Simulation summary

At the TASK level, monoclinic K2Zn2STe2 in C2/m shows a mean electron mass of 0.37 m_e.